Computed values

## bismuth gold selenide (Bi<sub>2</sub>AuSe<sub>2</sub>) in P2<sub>1</sub>/m
r²SCAN+rVV10 results
lightness in the CIE L*a*b* color space: 77
a* value: 0.00
CIELAB b*: -3
chroma (C*<sub>ab</sub>): 3

## TlBSe<sub>2</sub>S in Cc
r²SCAN+rVV10 results
heat of formation: -0.38 eV per atom

## LaAsO<sub>3</sub> in P2<sub>1</sub>/m
GW (G₀W₀@r²SCAN) results
Z(VBM): 0.78
spectral weight of the quasiparticle peak at the CBM: 0.81

## Cm<sub>3</sub>CoAl<sub>3</sub>Ge<sub>2</sub> in P-62m
r2SCAN meta-GGA results
total magnetic moment: 21.86 μB per formula unit
net magnetization: 1.42 T
DOS spin polarization at E<sub>F</sub>: 53 %

## Fe<sub>4</sub>P<sub>3</sub>O<sub>15</sub>H<sub>3</sub> in C2/c
r²SCAN+U results
m*<sub>DOS</sub> (electrons): 20 m_0
electron effective density of states (Nc) at 300 K: 2.2e+21 per cm³
energy of the next same-spin conduction band above the lowest conduction band: 0.00 eV
m<sub>h</sub>*: 2.7 m_0
valence-band density-of-states effective mass: 3.5 m_0
effective DOS N<sub>v</sub> (T = 300 K): 1.7e+20 per cm³

## hafnium zirconium rhodium antimonide (HfZrRh<sub>2</sub>Sb<sub>2</sub>) in R3m
r2SCAN meta-GGA results
distance between the nearest rhodium and antimony atoms: 2.70 angstrom
distance between the nearest hafnium and rhodium atoms: 2.71 angstrom
distance between the nearest zirconium and rhodium atoms: 2.72 angstrom

## Ca-Rh-Cu compound CaRhCu in Imma
r2SCAN meta-GGA results
cell volume per atom: 16.9 Å3/atom

## La2CoZnN in P4/mmm
r2SCAN meta-GGA results
distance between the nearest cobalt and nitrogen atoms: 1.84 angstrom
distance between the nearest lanthanum and nitrogen atoms: 2.64 angstrom
distance between the nearest lanthanum and zinc atoms: 3.21 angstrom